Calculated properties

compound & system & method & remark & result \\
\hline
amorphous HfO$_2$ with 6.7 OH/nm² & reaction O-H* + LaCp3 → O-La(C5H5)2* + CpH (LaCp3 = tris(cyclopentadienyl)lanthanum) at a full inhibitor layer of (dimethylamino)trimethylsilane (bound by SiMe3(NMe2) + H* → SiC3H9* + C2H7N; 2.5 per nm²), 1.19 nm² cell, gas at 10 Pa & transition-state theory on optB88-vdW//r2SCAN+rVV10 & not checked against measurements; one patch of a glass that a learned potential made; with estimated vibrations & Arrhenius parameter E$_a$ for the rate constant from the adsorbed state at 250 °C 1.98 eV; log10(k/s⁻¹) from the adsorbed state at 250 °C -7.6; log k$_b$ (base 10, backward reaction, s⁻¹) at 250 °C 8.5; log10 of the reactive uptake coefficient at 250 °C -13.0 \\
amorphous SiO$_2$ with 4.1 OH/nm² & reaction O-H* + MoCl5 → O-MoCl4* + HCl at a full inhibitor layer of (dimethylamino)dimethyl(3,3,3-trifluoropropyl)silane (bound by SiMe2(C2H4CF3)(NMe2) + H* → SiC5H10F3* + C2H7N; 2.1 per nm²), less one molecule per cell,, 1.45 nm² cell, gas at 10 Pa & transition-state theory on optB88-vdW//r2SCAN+rVV10 & not checked against measurements; one patch of a glass that a learned potential made; the slab has a lower form; with estimated vibrations & Arrhenius parameter E$_a$ for the rate constant from the adsorbed state at 400 °C 0.84 eV; log10(k/s⁻¹) from the adsorbed state at 400 °C 6.9; log k$_b$ (base 10, backward reaction, s⁻¹) at 400 °C 8.3; log10 of the reactive uptake coefficient at 400 °C -3.1 \\